Calculated properties

We ran HISS on an O vacancy with added N near the interface of amorphous HfO2 on amorphous InGa3Zn2O8 (1.4 Å into the amorphous InGa3Zn2O8 from interface 1) (remark: one site in one model; the glass itself may hold the carrier; the passivant doesn't stay bonded at the defect; the defect moves or rebonds away from this site; a nearby site is lower; a lower state of another sort isn't counted; includes a wider rearrangement of the stack; an unsure charge correction; its depth differs with its charge; the same calculation in HSE06 missed its lab check) and found that its thermodynamic transition level ε(+4/+3) relative to the valence band maximum of amorphous InGa3Zn2O8 is 2.99 eV.
When V_O + N near the interface of a-Al2O3 on a-InGa3Zn2O8 (5.2 Å from interface 1 on the amorphous Al2O3 side) is calculated with TASK (remark: one site in one model; one charge is only metastable; includes a wider rearrangement of the stack; the same calculation in HSE06 missed its lab check), the thermodynamic transition level ε(+4/+3) relative to the valence band maximum of amorphous InGa3Zn2O8 is -0.01 eV.